Calculations on La3Ni2Cu3 in Cmcm, orthorhombic (species: B N2) with r²SCAN yield a reaction energy with solid B, positive when exothermic of 0.94 eV per B atom, a relative mass increase Δm/m0 for the first B uptake step of 0.6 %, an energy released on N2 uptake of 5.67 eV per molecule and a N2 uptake by weight in the first reaction step of 1.2 %.